First-principles data

Calculations on K₃H₂F [Immm] with SevenNet-l3i5 (machine-learned potential) yield a frequency of the lowest Γ-point optical mode (negative values denote imaginary frequencies) of 96.09 cm-1.

With HISS, we obtain for Ga₆P₂As₃Sb [P3m1] a calculated band gap E_g of 0.62 eV.

With LAK, we obtain for SrMg₂As₂ [P3̄m1] (in the SrMg₂P₂ lattice) a calculated band gap E_g of 1.90 eV.

With PET-OMat-S (machine-learned potential), we obtain for MgZn3O4 [R-3m] (at 4 GPa) a cell volume per atom of 9.8 Å³/atom.

Calculations on RbMgCl₃ (rubidium magnesium trichloride) [Pm3̄m] (biaxially strained by -1% in the (110) plane) with hybrid DFT (HSE06) yield a frequency of the lowest Γ-point optical mode (negative values denote imaginary frequencies) of 66.65 cm-1.

With r²SCANh+SOC, we obtain for MgCrO₄ (magnesium chromate(VI)) [P2₁/c] (in the MgMoO₄ lattice) a calculated minimum direct band gap of 3.962 eV.

Calculations on InGa₂AsSb₂ [P3m1] with BEEF-vdW yield a calculated band gap E_g of 0.00 eV.

Calculations on CoAl₅ [Pmmm] with EAM (force field) yield a frequency of the lowest Γ-point optical mode (negative values denote imaginary frequencies) of 93.80 cm-1.

Calculations on ScBiO3 [Cc] (-3% biaxial strain in the (001) plane) with DFT (PBEsol) (remark: without LO-TO splitting) yield a top zone-centre optical mode of 672 cm-1.

Calculations on Na5Ge2 [R-3m] with SevenNet-0 (machine-learned potential) (remark: without LO-TO splitting) yield a top zone-centre optical mode of 178 cm-1.

Calculations on KAl2NbO6 [C2/m] with vdW-DF3-opt1 (remark: doubtful) yield an electron effective mass m* of 1.84 m_0.

With MACE-MPA-0 (machine-learned potential), we obtain for cubic titanium(IV) carbide (remark: without LO-TO splitting) a top zone-centre optical mode of 461 cm-1.

With DFT (r2SCAN), we obtain for TlSbF₆ (thallium(I) hexafluoroantimonate) [R3̄m] ([11̄00]–[112̄0] shear strain: +4.5%) a mean NN distance of 2.016 Å.

Calculations on MgLa₂Hg₃ [P4/mmm] with DFT (PBEsol) yield a density of states within about 0.2 eV of the Fermi energy of 0.793 states/eV per atom, a Hill shear modulus of 21.82 GPa, a Young's modulus E in the Hill approximation of 57.73 GPa, an elastic stiffness constant C11 of 61.52 GPa, an elastic stiffness constant C12 of 41.53 GPa and an elastic stiffness constant C13 of 53.35 GPa.

With DFT (PBEsol), we obtain for Ca₂RhCuN [P4/mmm] a density of states within about 0.2 eV of the Fermi energy of 0.407 states/eV per atom, a Hill shear modulus of 44.91 GPa, a Young's modulus E in the Hill approximation of 114.3 GPa, an elastic stiffness constant C11 of 134.7 GPa, an elastic stiffness constant C12 of 20.16 GPa and an elastic stiffness constant C13 of 43.85 GPa.

With DFT (r2SCAN), we obtain for Y4Ga2Al [R-3m] a cell volume per atom of 25.5 Å³/atom.